Calculated properties

Crystal, Symmetry, Case, Functional, Remark, Result
non-crystalline In–Ga–Zn oxide with [In]:[Ga]:[Zn] = 10:1:1, -, "O atom (bonded to 3 In and 1 Zn; 2.63 Å from the defect) at an O vacancy holding one H (charge -1; as H on metal; the missing O was bonded to 4 In; nearest metals In at 1.7 Å, In at 1.9 Å, In at 2.6 Å, In at 2.6 Å and In at 4.0 Å)", LAK on r2SCAN geometries, "such values missed their lab check; a learned potential made the glass; it may ionize in a larger cell; metals trap two of the electrons, and in HSE06 such forms are almost never as stable as charge +1", C_Q(¹⁷O) -3.48 MHz
zircon-type HfO4Si, -, "Co incorporated on the Hf sublattice, net spin 4 μB at charge -1 and 3 μB at charge -2", DD-r2SCAN, such values missed their lab check, "PL FWHM (0 K, electron capture, initial charge -1) 0.56 eV; emission bandwidth at 0 K for hole capture by a center of charge -2 0.53 eV"
monoclinic HfO2, P21/c, "Al on Hf's site next to Si on Hf's site, charge 0, spin 1/2, about C1 symmetry, nucleus: Al with 6 O at 1.86 to 2.01 Å, part of the defect, 4.95 Å from the atom with the most spin", PBEsol on HSE06 geometries, "a lower, rearranged state exists; the isotropic part lacks core polarization", ²⁷Al Fermi contact coupling A_iso 0.46 MHz; ²⁷Al dipolar hyperfine coupling b (A∥ = a_iso + 2b) 0.31 MHz
amorphous SiC:H with a hydrogen content of 42 at.% (simulation cell Si40C44H60), -, "reaction Si-C + H2S → Si-SH + H-C of one molecule with one Si-C bond, at one 1.86 Å bond picked as typical, with the attacked Si bonded to 1 H and 3 C, and the leaving C to 4 Si at angles of 95°, 104° and 109° to the bond, in the product", r2SCAN+rVV10, the glass is a bond-switching model, leaving-group distance d(Si–C_lg) at the attacked Si 3.01 Å; separation between the Si under attack and the incoming molecule's S 2.16 Å; r(S_mol···H_transferred) 2.67 Å; interatomic distance between the departing C and the migrating H 1.09 Å
zinc-blende SZn, F-43m, Mn in an interstitial position, HSE06, a lower state may be missing; this method missed its lab check on levels, emission bandwidth at 300 K for hole capture by a center of charge +1 0.56 eV
ordered In0.25Al0.75As, P-43m, "Re incorporated on the In sublattice, an ordered alloy, in the growth that favours it most, with chemical potentials relative to the elements of 0 eV for Re and -0.62 eV for In", r2SCAN with HSE06 band edges, not checked against measurements, defect formation energy of the -3 charge state for EF at the valence band edge 9.77 eV; defect formation energy E^f for a mid-gap Fermi level 2.87 eV
Al2SiO5 layer on the (0001) surface of GaN, -, Ga atom (bonded to 3 N at 1.87 to 1.89 Å; 0.0 Å from the defect's centre; 1.2 Å into the GaN from the interface at the Ga face (0001) of GaN) at a Ga dangling bond (backed by three N) (charge +1; 1.2 Å into the GaN from the interface at the Ga face (0001) of GaN) in a stack, HSE06 ΔSCF, atoms' shifts narrowly missed their lab check; one small model of the interface, Ga 2p core-level shift relative to the mean binding energy inside defect-free GaN 1.57 eV
reaction MoO2(acac)2(g) + 3/4 Al(CH3)3(g) → Mo(s) + 3/4 Al(acac)(CH3)2(g) + 1/2 CH2CCHCCH(g) + 9/2 HCHO(g), -, acac: acetylacetonate, ωB97M(2) with measured sublimation enthalpies, the same calculation in ωB97M-V missed its lab check, heat of reaction at 298 K (ΔH) 5.85 eV
non-crystalline In–Ga–Zn oxide with [In]:[Ga]:[Zn] = 4:1:1, -, "In atom (bonded to 6 O; to 5 O without the defect; 3.60 Å from the defect) at interstitial H (charge -1; as H on metal; nearest metals Zn at 1.7 Å, In at 1.9 Å, In at 3.1 Å, Zn at 3.2 Å and In at 3.2 Å)", HSE06 on r2SCAN geometries, "such values missed their lab check, which had only other elements; a learned potential made the glass; usually not the lowest form at this charge", ¹¹⁵In C_Q -204 MHz
"SiO2 (amorphous, dried, strained and exposed Si, free OH: 1.4/nm²)", -, "C atom (bonded to 3 H and C; 0.4 Å below the adsorbate-free surface's top heavy atom; one of 2 alike) of intact adsorbed AlEt3, coverage 0.69 per nm²", HSE06 ΔSCF on r2SCAN+rVV10 geometries, "not checked against measurements; one small patch, and a learned potential made the glass; the surface is metastable, as it has a lower form; at best metastable, as a reacted form is lower", C 1s XPS chemical shift vs. C bonded to 3 H and one C in gaseous triethylaluminium -0.78 eV
ordered Hf0.5Zr0.5O2, Pc, "Ta incorporated on the Hf sublattice next to a native O interstitial, polar orthorhombic phase, Hf and Zr in alternate (001) planes, charge -1, atom: Hf with 8 O at 2.05 to 2.36 Å, 4.2 Å from the defect", HSE06 ΔSCF on r2SCAN geometries, "such values missed their lab check, which had only other elements; the frozen core may make Hf's shifts 10 to 20% too large", Hf 4f BE shift vs. pristine crystal -0.09 eV
O vacancy with added F near the interface of SiO2 on the polar faces of GaN, -, "1.4 Å into the amorphous SiO2 from interface 2, the N face, (000-1), of GaN against SiO2", HSE06, one site in one model, "integrated spin density in charge state 0 1 μB; nearest-neighbor distance of the F atom, to Si, charge state 0 1.611 Å; atomic charge of F in the intrinsic atomic orbital basis, charge state 0 -0.51 e; max. Hirshfeld spin per atom (Ga, q = 0) 0.59 μB"
V_Ge near the Al2O3/Ge(001) interface, -, "4.7 Å into the Ge from interface 1, the upper (001) face of Ge against Al2O3, at a site bonded to 4 Ge", r2SCAN, one site in one model; not converged with the cell's size; the same calculation in HSE06 missed its lab check, effective Hubbard correlation energy U of the defect at charge -1 -0.17 eV; effective Hubbard correlation energy U of the defect at charge -2 0.67 eV
α-Ga2O3 (R-3c) with Ti on 6.25% of the Ga sites (2.6×10²¹ cm⁻³), -, "periodic array of neutral dopants, at the undoped r2SCAN lattice, site symmetry 1, no spin-orbit coupling", TASK on r2SCAN geometries, "not checked against measurements; another form is close in energy, and other methods may prefer it", magnetic moment per impurity atom 1 μB; Ti local moment 0.94 μB; spin moment on the atoms adjacent to Ti -0.08 μB
GaN, -, "Os incorporated on the Ga sublattice, charge +1", r2SCAN, -, average net Bader charge of 4 nitrogen atoms at a distance of 2.0 Å from the defect centre -1.42 e; net Bader charge of one nitrogen atom located 3.1 Å from the centre of the defect -1.61 e; average net Bader charge of 3 gallium atoms at a distance of 3.1 Å from the defect centre 1.61 e; average net Bader charge of 6 gallium atoms at a distance of 3.2 Å from the defect centre 1.61 e; net Bader charge of one gallium atom located 3.3 Å from the centre of the defect 1.61 e
Ga2O3 (amorphous), -, "O atom (bonded to 3 Ga; 2.97 Å from the defect) at an O vacancy (charge +2; the missing O was bonded to 3 Ga; nearest metals Ga at 2.4 Å, Ga at 2.7 Å, Ga at 2.8 Å, Ga at 3.0 Å and Ga at 3.0 Å)", LAK on r2SCAN geometries, such values missed their lab check; a learned potential made the glass, C_Q(¹⁷O) 5.61 MHz
atomic silicon adsorbed on rhodium (211) with silicon preadsorbed at 3.7 atoms/nm², -, 1.07 nm² cell, rev-vdW-DF2, -, shortest Si–Rh bond length between adsorbate and surface 2.44 Å; d_min(Si_ads-Si_surf) 2.73 Å
CW2, P-31m, migration of the Mg interstitial, PBEsol on r2SCAN geometries, not checked against measurements, "migration barrier within the (001) plane 1.21 eV; activation energy for migration in three dimensions 2.28 eV; transition-state solution energy of Mg, highest saddle, vs. elemental bulk Mg 6.89 eV"
SiHCl3* on Si-terminated C54-TiSi2(111) precovered by I* at 5.9 nm⁻², -, 1.36 nm² cell, r2SCAN+rVV10//rev-vdW-DF2, the same calculation in rev-vdW-DF2 missed its lab check on clean surfaces; the layer has a lower arrangement that the search missed, E_ads (negative if bound) -0.34 eV
non-crystalline In–Ga–Zn oxide with [In]:[Ga]:[Zn] = 5:1:3, -, "O atom (bonded to 2 In, 1 Ga and 1 Zn; 2.63 Å from the defect) at an O vacancy holding one H (charge -1; as H on metal; the missing O was bonded to 2 In, 1 Ga and 1 Zn; nearest metals Ga at 1.8 Å, In at 2.1 Å, In at 2.2 Å, Zn at 2.2 Å and In at 3.5 Å)", r2SCAN, "such values missed their lab check; a learned potential made the glass; it may ionize in a larger cell; metals trap two of the electrons, and in HSE06 such forms are almost never as stable as charge +1", C_Q(¹⁷O) -1.63 MHz; quadrupolar asymmetry parameter ηQ 0.74
"three-step thermal ALD of W on the W(110) surface with sequential WCl5, HI and H2 exposures", -, "doses: 10 Pa for 2 s then 100 Pa for 10 s then 100 Pa for 10 s, with 5 s purges", a mean-field microkinetic model on rev-vdW-DF2 (worse than guessing on published processes), "this model missed its lab check; depends on steps whose barriers are unknown; no growth of W; that may be false, as this functional puts deposition too far uphill; a gap in growth may be false, as a full layer can jam in the model", net growth per cycle of tungsten at a deposition temperature of 200 °C 0.00 atoms/nm²
the reaction SiH3CH3* → CH3* + SiH3* on Ru/Si-terminated CsCl-type RuSi(110) precovered with 6.2 CO per nm², -, 0.97 nm² cell, harmonic transition-state theory on RPBE//rev-vdW-DF2, the surface itself rearranges, "lg(k_rev/s⁻¹) at 300 °C, site-normalised, unit coverages 0.4; common logarithm of the reaction probability per surface collision from the gas phase at 300 °C, layer blocking not included -20.1"
interphase-boundary diffusion of F along coincidence-matched Ru(0001)/Ti-terminated TiN(111), -, "matched at 16:13 surface cells, rotated by 13.9°, TiN strained by 0.3% and 0.3%", r2SCAN, this method missed its lab check; an idealized interface, "vacancy-mediated migration barrier of substitutional F on Ru sites along [2-1-10], as an F–vacancy pair 2.98 eV; vacancy-mediated migration barrier of substitutional F on Ru sites along [01-10], as an F–vacancy pair 2.98 eV; activation energy for migration of interstitial F along [2-1-10] 2.04 eV; activation energy for migration of interstitial F along [01-10] 2.04 eV"
gaseous GeCl2(NH2)2, -, name: diaminodichlorogermane, binary-encounter-Bethe (BEB) theory on G0W0 levels//ωB97X-D3(BJ), not checked against measurements, ionization rate constant Kiz for Maxwellian electrons at Te = 2 eV 2.9e-16 m³/s; ionization rate constant Kiz for Maxwellian electrons at Te = 3 eV 2.8e-15 m³/s; ionization rate constant Kiz for Maxwellian electrons at Te = 5 eV 2e-14 m³/s; ionization rate constant Kiz for Maxwellian electrons at Te = 10 eV 1.1e-13 m³/s
wurtzite ZnO with Al on 8.33% of the cation sites and compensating vacancies on 4.17% of the cation sites, -, "stress-free, one quasi-random Zn42Al4O48 cell, uniform polarization reversal through the layered hexagonal structure", r2SCAN, the same calculation in r2SCAN+rVV10 missed its lab check; real films switch at far lower fields, "Ec (intrinsic, max. path slope, forward) 17.9 MV/cm; homogeneous-switching coercive field from the path's steepest slope, backward 17.0 MV/cm"
B2Ti, P6/mmm, "Fe diffusion via vacancies, on Ti's site, paired with a vacancy of Ti, rich limits set by the pure elements or spontaneous vacancies, ignoring other compounds", optB86b-vdW on r2SCAN geometries, the same calculation in r2SCAN missed its lab check; may not be converged with the cell's size; diffusion in real samples may be far faster, "Ea for diffusion, equilibrium cv, Ti-rich 10.31 eV; Ea for diffusion, equilibrium cv, B-rich 7.02 eV"
Si, -, "Al on a lattice site next to Zn on a lattice site, in its lowest form at each charge", DD-r2SCAN, -, (0/-) thermodynamic transition level above the valence band edge 0.20 eV; pressure coefficient of the (0/-1) transition level relative to the valence band maximum -4 meV/GPa; ∂(E_CBM − ε(0/-1))/∂P -13 meV/GPa
amorphous phase of ZrSiO4, -, "reaction Si-O + H2 → Si-H + H-O of one molecule with one Si-O bond, at one 1.65 Å bond picked as typical, with the attacked Si bonded to 4 O, and the leaving O to 1 Si and 2 Zr at angles of 98° and 139° to the bond", PBE0-D3(BJ) on r2SCAN+rVV10 geometries, the same calculation in r2SCAN+rVV10 missed its lab check on reaction energies; a learned potential made the glass; the search is unsure in glasses with a metal; the attacked bond doesn't fully break, reaction energy relative to the gas-phase molecule and the pristine glass (negative = exothermic) 1.80 eV
a single Pt adatom at an A step (with a square microfacet) of Cu(111), -, -, r2SCAN+rVV10, "this method missed its lab check on barriers; the adatom is metastable, as it's lower once it enters or rearranges the surface", "upper-terrace diffusion barrier (hopping) 0.076 eV; hop barrier for an adatom attached at the step's foot, moving along the step 0.522 eV; E_hop for descent over the step (from the upper edge) 1.104 eV; Ehrlich–Schwoebel barrier for hopping (step-descent saddle energy minus terrace saddle energy) 0.895 eV; Ea for step descent by exchange (initial state at the upper step edge) 0.105 eV; step-edge (Ehrlich–Schwoebel) barrier for interlayer exchange, descent saddle minus terrace saddle -0.104 eV"
monoclinic O2Zr, P21/c, "C incorporated on the O sublattice, on the O site with 3 Zr neighbours at a mean 2.09 Å, net spin 2 μB at charge +2 and 1 μB at charge +1, in a metastable form at charge +1", r2SCAN + one-dimensional multiphonon theory with HSE06 coupling, "one charge is never the lowest (negative U); the spin is unsure; from an extrapolated curve; other routes probably dominate; such values missed their lab check badly, and real capture can be far faster", "direct NMP electron capture cross section, 300 K, charge state +2 1.3e-16 cm²"
V_Si + 2H complex near the amorphous SiO2/amorphous InGaZnO4 interface, -, 1.8 Å into the amorphous SiO2 from interface 1, r2SCAN, one site in one model; includes a wider rearrangement of the stack; not checked against measurements, "dissociation energy into 2 separate interstitial H atoms 4.1 Å into amorphous SiO2 (positive if bound), Fermi level at the valence band maximum of amorphous InGaZnO4 1.93 eV; binding energy (positive if bound) relative to 2 separate atoms of interstitial H 4.1 Å into the amorphous SiO2, Fermi level at mid-gap of amorphous InGaZnO4 3.12 eV"
solid Cr(tmeda)(BH4)2, -, "molecular crystal, space group C2/c, 2 formula units per primitive cell", PBE0-D4//rev-vdW-DF2, the same calculation in rev-vdW-DF2 missed its lab check on differences between like compounds, electronic energy change on sublimation (no vibrational terms) 149.6 kJ mol⁻¹; enthalpy of sublimation at 298 K 142.9 kJ mol⁻¹; ΔE_disp (D4 part of the static sublimation energy) 89.2 kJ mol⁻¹